| Crystal | Case | Method | Remark | E_ads (negative for stable adsorption) [eV] |
|---|---|---|---|---|
| hexafluorobutadiene adsorbed on α-cristobalite SiO2(101) with 4.9 single silanols per nm² | undissociated, 0.61 molecules/nm² | r2SCAN+rVV10 | this method missed its lab check | -0.57 |